Simulation summary

| compound | symmetry | functional | remark | formation enthalpy [eV atom⁻¹] |
|---|---|---|---|---|
| FrLuSe2 | R-3m | optB86b-vdW | doubtful: it includes the strain energy of another functional's geometry | -1.69 |
| CrGaSe3 | P21/m | r2SCAN | doubtful: it includes the strain energy of another functional's geometry | -0.73 |
| ordered Mg0.5Hg4.5BeS3Te3 | Cm | r2SCAN+D3(BJ) | - | -0.34 |
| ZnSnAsSb | Cc | PBEsol | - | -0.07 |